Simulation summary

scission of SiH3CH3* into CH3* and SiH3* on Si-terminated MoSi2 (112) in its tetragonal form, precovered with 2.4 (CH3)3CN per nm², 1.65 nm² of surface per periodic cell by harmonic transition-state theory on r2SCAN+rVV10//rev-vdW-DF2 (remark: the same calculation in rev-vdW-DF2 missed its lab check on clean surfaces' barriers; a structure isn't fully relaxed; the barrier may be too low, as DFT didn't follow the whole path) → decadic logarithm of the forward rate coefficient in s⁻¹ at 200 °C -6.5, decadic logarithm of the forward rate coefficient in s⁻¹ at 300 °C -3.1, decadic logarithm of the forward rate coefficient in s⁻¹ at 400 °C -0.7, log10 of the backward rate constant in site⁻¹ s⁻¹ at 300 °C and unit coverages -5.9, common logarithm of the reaction probability per surface collision from the gas phase at 300 °C, layer blocking not included -15.8
SiClI(a) → SiCl(a) + I(a) on CoSi2(110)-Co/Si by harmonic transition-state theory on RPBE//rev-vdW-DF2 → decadic logarithm of the forward rate coefficient in s⁻¹ at 200 °C 10.4, decadic logarithm of the forward rate coefficient in s⁻¹ at 300 °C 10.8, decadic logarithm of the forward rate coefficient in s⁻¹ at 400 °C 11.0, log10 of the backward rate constant in site⁻¹ s⁻¹ at 300 °C and unit coverages 5.1
dissociation step *SiH(CH3)3 → *SiH(CH3)2 + *CH3 on F/Mo(110) with 10.7 F atoms per nm² already on the surface, 1.12 nm² of surface per periodic cell by harmonic transition-state theory on r2SCAN+rVV10//rev-vdW-DF2 (remark: the same calculation in rev-vdW-DF2 missed its lab check on clean surfaces' barriers; the layer rearranges into a higher form than its reference, and a lower one may exist; the layer has a lower arrangement that the search missed; only an estimate, as no saddle converged; may be too fast, as any rise to the separated fragments isn't counted) → decadic logarithm of the forward rate coefficient in s⁻¹ at 200 °C 0.4, decadic logarithm of the forward rate coefficient in s⁻¹ at 300 °C 2.4, decadic logarithm of the forward rate coefficient in s⁻¹ at 400 °C 3.8
Ru(c-CCHCHCHCHCH)* → Ru* + c-CCHCHCHCHCH* on Ru(10-11) by harmonic transition-state theory on RPBE//rev-vdW-DF2 (remark: an adsorbate's ring lies on the surface, and has nearly left its metal) → decadic logarithm of the forward rate coefficient in s⁻¹ at 200 °C 7.6, decadic logarithm of the forward rate coefficient in s⁻¹ at 300 °C 8.6, decadic logarithm of the forward rate coefficient in s⁻¹ at 400 °C 9.3